Simulation summary

1. Mo(110), with half a layer of O in threefold hollows (2×1), C atom (in C2H5; bonded to 2 H and C, and to 2 Mo of the surface) of reacted GaEt3 (split into C4H10Ga (on O) and C2H5 (on Mo)), coverage 0.89 per nm²: r²SCAN on r²SCAN+rVV10 geometries (remark: other products may be lower) ground-state Bader charge of C -0.44 e, Q_Bader of C (final state, incl. core-hole charge) -1.19 e, gain in QTAIM electron population of the adsorbate due to the core hole (exaggerates the charge transfer) 0.60
2. gaseous CoCl2, name: cobalt dichloride: ωB97X-D3(BJ) zero-point energy 0.063 eV
3. aqueous cleavage of the Si-Si bond of Si(BH3⁻)(SiH3)(OH)-SiH3 (a cluster model of silicon with boron) by OH⁻, 3 additional explicit water molecules, 1 M etchant, associative mechanism: DLPNO-CCSD(T)/CBS//B3LYP-D4 plus ωB97M-V/SMD solvation (remark: this method missed its lab check; the change with temperature is unreliable; continuum solvation is poor at so high a charge) log10 of the reaction rate per bond in 1/s from the Eyring equation at 80 °C with 1 M etchant -1.0
4. methyl-terminated amorphous SiO₂ with residual OH (2.8 Si-CH₃ and 1.4 OH per nm²), a model of SiOCH, reaction OH* + OctSH → C8H17S* + H2O (OctSH = 1-octanethiol), 10 Pa gas pressure, 2.90 nm² cell: transition-state theory on r²SCAN+rVV10 (remark: this method missed its lab check on sticking probabilities; one patch of a glass that a learned potential made; the slab may have a lower form) log10 of the site-normalised net rate (s⁻¹) at 150 °C, parallel reactions not considered -12.0, log10 of the site-normalised net rate (s⁻¹) at 250 °C, parallel reactions not considered -10.4, log10 of the site-normalised net rate (s⁻¹) at 350 °C, parallel reactions not considered -9.3, log10 of the site-normalised net rate (s⁻¹) at 450 °C, parallel reactions not considered -8.5